r²SCAN gives silicon disulfide [I-42d] a formation energy from the elements of -0.74 eV atom⁻¹. Experimentally, SiS2 (Ibam) has a formation enthalpy of -250.6 kJ/mol, or -0.8658 eV/atom (298 K).